Simulation summary

## amorphous GaZnO_x (Ga/Zn = 1/1), Zn atom (with a share of the trapped electrons; neighbours O at 1.95 and 2.10 Å; nearest metal Zn at 2.48 Å; 1.43 Å from the defect) at an O vacancy (charge 0; the missing O was bonded to 1 Ga and 3 Zn; nearest metals Zn at 1.4 Å, Zn at 1.8 Å, Zn at 2.1 Å, Ga at 2.2 Å and Ga at 3.5 Å)
LAK on r2SCAN geometries results
remark: such values missed their lab check; a learned potential made the glass; the sign means little, as η is near 1
QCC C_Q for Zn-67: 30.6 MHz
electric field gradient asymmetry parameter: 0.99